Simulation summary

Task: estimate the AM05 result for Ge₃Pb₃C₂ (Cm) (remark: doubtful: it includes the strain energy of another functional's geometry).
Answer: formation energy 0.74 eV/atom